Ru$_{3}$Ti$_{2}$Sc (No. 123), Au at the Ru position (next to 6 Ru and 8 Ti), 1/12 substitution
functional: mBEEF
remark: doubtful: it includes the strain energy of another functional's geometry
substitution energy: 0.50 eV

InZr$_{2}$Mg (No. 123), Zn at the In position, 1/8 substitution
functional: r2SCAN+SOC
remark: doubtful: it includes the strain energy of another functional's geometry
substitution energy: 0.72 eV